DFT results

Task: estimate the optB88-vdW//rev-vdW-DF2 result for CH3C(O)NCH2* dissociation to CH3C(O)NCH* + H* at the (111) surface of nickel (remark: not checked against measurements).
Answer: reaction energy E_rxn, non-interacting separate adsorbates 0.15 eV

Q: What does rev-vdW-DF2 give for the reaction NbH(Cp)* → Nb(Cp)* + H* on Si-terminated NbSi2(10-12) (remark: this method puts whole depositions too far uphill)?
A: The reaction energy E_rxn, non-interacting separate adsorbates is -0.06 eV.

Task: estimate the RPBE//rev-vdW-DF2 result for Mo(CH2CHCH2)(CO)* → Mo(CH2CHCH2)* + CO* on Mo(110) (remark: this method puts whole depositions too far uphill).
Answer: reaction energy E_rxn, non-interacting separate adsorbates 0.66 eV

Q: What does optB88-vdW//rev-vdW-DF2 give for the reaction Ta(N(CH3)2)3(NH3)* → Ta(N(CH3)2)2(NH3)* + N(CH3)2* on N-terminated ε-TaN(10-11) (remark: this method puts whole depositions too far uphill)?
A: The reaction energy E_rxn, non-interacting separate adsorbates is -0.98 eV.

Q: What does optB88-vdW//r2SCAN+rVV10 give for the reaction Ru(EtCp)2 → Ru(EtCp)* + EtCp* (Ru(EtCp)2 = bis(ethylcyclopentadienyl)ruthenium) on 1 ML H(fcc)/Ru(0001) (1.01 nm² cell) (remark: not checked against measurements)?
A: The reaction energy to the adsorbed products, relative to the separated reactants is -0.20 eV.

Q: What does rev-vdW-DF2 give for the reaction Ni(PF3)4* → Ni(PF3)3* + PF3* on Ni/Si-terminated NiSi(111) precovered with 13.0 Si per nm² (1.54 nm² cell) (remark: this method puts whole depositions too far uphill; the search may have missed a lower arrangement of the layer)?
A: The reaction energy E_rxn, non-interacting separate adsorbates is -0.46 eV.

Q: What does optB88-vdW//rev-vdW-DF2 give for CHCHCC(C)O* dissociation to CCHCC(C)O* + H* at the (211) surface of iridium (remark: not checked against measurements)?
A: The reaction energy E_rxn, non-interacting separate adsorbates is 0.13 eV.

Task: estimate the RPBE//r2SCAN+rVV10 result for the etch step (*Ge)GeCl3 → *GeCl + GeCl2(g) (GeCl2 leaving; once the site has reacted with 2 HCl) on Ge(100)-(2×1) passivated with one Cl per dimer atom (two per dimer) (1.28 nm² cell) (remark: not checked against measurements; includes the strain of a crowded layer).
Answer: reaction energy with the products still adsorbed -0.58 eV

Q: What does r2SCAN+rVV10//rev-vdW-DF2 give for CH3C(CH3)O* → CH3CCH3* + O* on the Al-terminated Al3Ti(110) surface (remark: not checked against measurements)?
A: The reaction energy E_rxn, non-interacting separate adsorbates is -1.21 eV.

Q: What does optB88-vdW//rev-vdW-DF2 give for the reaction cyclo[CH2CH2CH2CH2CH2CH2CHCH]* → cyclo[CH2CH2CH2CHCH2CH2CHCH]* + H* on Al-terminated θ-CuAl2(001) (remark: not checked against measurements)?
A: The reaction energy E_rxn, non-interacting separate adsorbates is 0.46 eV.

Q: What does r2SCAN+rVV10//rev-vdW-DF2 give for SiH4* decomposition to SiH3* and H* on the (111) face of rhodium carrying 1.9 acetylacetonate groups per square nanometer (1.57 nm² cell, acac: acetylacetonate) (remark: not checked against measurements; an adsorbed state may be short-lived; it may split as it lands; the slab's lower magnetic state isn't used)?
A: The reaction energy E_rxn, non-interacting separate adsorbates is -2.33 eV.

Task: estimate the optB88-vdW//r2SCAN+rVV10 result for the reaction O-H* + Ru(EtCp)2 → O-Ru(EtCp)* + EtCpH (Ru(EtCp)2 = bis(ethylcyclopentadienyl)ruthenium) at a full inhibitor layer of 3-hexyne (bound by hexyne + H* → C6H11*; 2.5 per nm²) on a-HfO2 with a surface OH coverage of 6.7 per nm² (1.19 nm² cell) (remark: not checked against measurements; one patch of a glass that a learned potential made).
Answer: ΔE_rxn (separated reactants → separated products) 1.48 eV

Q: What does rev-vdW-DF2//r2SCAN+rVV10 give for the reaction Mo(NMe2)4 → Mo(NMe2)3* + NMe2* (Mo(NMe2)4 = tetrakis(dimethylamido)molybdenum) on bare copper(111) (0.88 nm² cell) (remark: not checked against measurements)?
A: The reaction energy from the separated reactants to the adsorbed products, with the surface annealed is -1.32 eV.

Task: estimate the optB88-vdW//rev-vdW-DF2 result for the ligand-loss step Al(N(CH3)2)F_ads → AlF_ads + N(CH3)2_ads on the Al/Rh-terminated RhAl(110) slab (remark: this method puts whole depositions too far uphill).
Answer: reaction energy E_rxn, non-interacting separate adsorbates 0.52 eV

Q: What does rev-vdW-DF2 on r2SCAN+rVV10 geometries give for the reaction Si-C + H2O → Si-OH + H-C of one molecule with one Si-C bond in a-SiCN:H with 21 at.% H (modeled as Si46N32C26H28) (at one 1.9 Å bond picked as typical, with the attacked Si bonded to 2 N and 2 C, and the leaving C to 2 H and 2 Si at angles of 107°, 110° and 112° to the bond) (remark: the same calculation in r2SCAN+rVV10 missed its lab check on reaction energies; the glass is a bond-switching model; this glass's gap and easiest reactions may be those of defects)?
A: The reaction energy ΔE referenced to the isolated molecule and the bare glass, negative if favorable is -0.31 eV.

Q: What does optB88-vdW//rev-vdW-DF2 give for the reaction AlH3Cl* → AlH3* + Cl* on W(110) (remark: this method puts whole depositions too far uphill)?
A: The reaction energy E_rxn, non-interacting separate adsorbates is 0.02 eV.

Task: estimate the rev-vdW-DF2 result for SiBrI(ads) → SiI(ads) + Br(ads) on TiSi(210) (Si termination, b < c < a setting) (remark: not checked against measurements).
Answer: reaction energy E_rxn, non-interacting separate adsorbates 0.09 eV

Task: estimate the r2SCAN+rVV10 result for the reaction MoO2Cl2 → MoO2Cl* + Cl* at a full inhibitor layer of hexanethiol (bound by HexSH → C6H13S* + ½ H2; 5.6 per nm²) on pristine (100) surface of TiN (1.78 nm² cell) (remark: not checked against measurements; other bonds change too; the inhibitors move aside, over an unknown barrier).
Answer: reaction energy to the adsorbed products, relative to the separated reactants -1.57 eV

Task: estimate the rev-vdW-DF2//r2SCAN+rVV10 result for the reaction N-H* + Ru(PhEt)(Et-chd) → N-Ru(Et-chd)(PhEt·H)* (Ru(PhEt)(Et-chd) = (1-ethyl-1,4-cyclohexadiene)(ethylbenzene)ruthenium) at a full inhibitor layer of butanal (bound by butanal → C4H8O*; 0.9 per nm²) on amorphous Si3N4, surface groups: 4.3 NH2/nm² + 4.3 NH/nm² (1.16 nm² cell) (remark: not checked against measurements; its edge-sharing tetrahedra may be unusually reactive; one patch of a glass that a learned potential made; the slab has a lower form).
Answer: reaction energy to the adsorbed products, relative to the separated reactants 0.38 eV

Q: What does r2SCAN+rVV10//rev-vdW-DF2 give for SiBr2Cl2* → SiBr2Cl* + Cl* on the Si-terminated (10-11) surface of hexagonal MoSi2 (remark: not checked against measurements; the surface itself rearranges)?
A: The reaction energy E_rxn, non-interacting separate adsorbates is -1.03 eV.

Q: What does RPBE//rev-vdW-DF2 give for the reaction Ti(N(CH3)2)2Cl* → Ti(N(CH3)2)Cl* + N(CH3)2* on Si-terminated C49-TiSi2(021) (axes a < c < b) (remark: this method puts whole depositions too far uphill)?
A: The reaction energy E_rxn, non-interacting separate adsorbates is -0.43 eV.

Q: What does rev-vdW-DF2 give for Al(C2H5)3Br* → Al(C2H5)3* + Br* on the Al-terminated Al3Ta(110) surface (remark: this method puts whole depositions too far uphill)?
A: The reaction energy E_rxn, non-interacting separate adsorbates is -0.38 eV.

Q: What does RPBE//rev-vdW-DF2 give for the reaction HCN* → CN* + H* on Si/Ti-terminated Ti5Si3(0001) (remark: not checked against measurements; its magnetic state may differ from rev-vdW-DF2's; the program warned about an electronic state)?
A: The reaction energy E_rxn, non-interacting separate adsorbates is -0.03 eV.

Task: estimate the r2SCAN+rVV10 result for the reaction Ge2H6(g) → GeH3* + GeH3* (dissociative adsorption) at the two atoms of the upper terrace's last dimer (bare Si and bare Si) on stepped silicon (001)-(2×1) surface, rebonded SB edge structure, all other surface sites capped by H (4.73 nm² cell) (remark: not checked against measurements; other bonds change too; the product isn't quite the equation's).
Answer: energy of reaction, from isolated reactants to product -1.21 eV

Task: estimate the rev-vdW-DF2 result for the SiHI3* ⟶ SiI3* + H* dissociation on the mixed Ru/Si-terminated (110) facet of RuSi (CsCl type) (remark: not checked against measurements).
Answer: reaction energy E_rxn, non-interacting separate adsorbates -1.51 eV

Q: What does r2SCAN+rVV10 give for the reaction [C5H7O2]* + HfCl4 → Cl* + [C5H7O2]HfCl3* at a full inhibitor layer of acetylacetone (enol) (bound by Hacac + OH* → C5H7O2* + H2O; 2.8 per nm²) on wurtzite-structure (B4) CoO(0001) with 5.7 bridging OH per nm², standing in for the native oxide of cobalt (1.40 nm² cell) (remark: not checked against measurements; other bonds change too)?
A: The reaction energy to the adsorbed products, relative to the separated reactants is -2.68 eV.

Task: estimate the r2SCAN+rVV10//rev-vdW-DF2 result for the reaction SiH2Cl* → SiHCl* + H* on Sc/Si-terminated ScSi(010) (axes c < a < b) (remark: not checked against measurements).
Answer: reaction energy E_rxn, non-interacting separate adsorbates 0.06 eV

Q: What does HSE06-D3(BJ)//r2SCAN+rVV10 give for the reaction [C4H7O2]* + HfCl4 → Cl* + [C4H7O2]HfCl3 at a full inhibitor layer of butanoic acid (bound by nPrCOOH + OH* → C4H7O2* + H2O; 3.4 per nm²), less one molecule per cell, on a-SiO2 with a surface OH coverage of 4.1 per nm² (1.45 nm² cell) (remark: not checked against measurements; one patch of a glass that a learned potential made; the separated products may be too high; the slab has a lower form)?
A: The ΔE_rxn (separated reactants → separated products) is 0.55 eV.

Q: What does RPBE//rev-vdW-DF2 give for CH3CCHCCH3* → CH3CCHCCH2* + H* on the Al-terminated RuAl(100) surface (remark: not checked against measurements)?
A: The reaction energy E_rxn, non-interacting separate adsorbates is 0.18 eV.

Task: estimate the r2SCAN+rVV10 result for the reaction Si-Si + H2O → Si-OH + H-Si of one molecule with one Si-Si bond in silicon-rich hydrogenated amorphous silicon nitride (SiN:H) with 13% H (modelled as Si52N56H16) (lowest found in a search over such bonds) (remark: this method missed its lab check on reaction energies; the glass is a bond-switching model).
Answer: reaction energy ΔE referenced to the isolated molecule and the bare glass, negative if favorable -3.05 eV

Task: estimate the rev-vdW-DF2 on r2SCAN+rVV10 geometries result for the reaction Zr-O + H2 → Zr-H + H-O of one molecule with one Zr-O bond in amorphous ZrO2 (lowest found in a search over such bonds) (remark: the same calculation in r2SCAN+rVV10 missed its lab check on reaction energies; a learned potential made the glass; the search is unsure in glasses with a metal; the attacked bond doesn't fully break; includes a lasting rearrangement of the glass).
Answer: reaction energy ΔE referenced to the isolated molecule and the bare glass, negative if favorable 0.50 eV

Q: What does RPBE//rev-vdW-DF2 give for SiCl3I(ads) → SiCl2I(ads) + Cl(ads) on HfSi(210) (Si termination, b < c < a setting) (remark: not checked against measurements; an adsorbate has partly split)?
A: The reaction energy E_rxn, non-interacting separate adsorbates is -1.14 eV.